Calculated properties

Q: What does DFT-r2SCAN give for rhombohedral MnCo<sub>2</sub>NiGa<sub>4</sub> (space group R-3m)?
A: The site moments (Mn) is 3.43 μB, the site moments (Co) is 1.09 μB and the site moments (Ni) is 0.28 μB.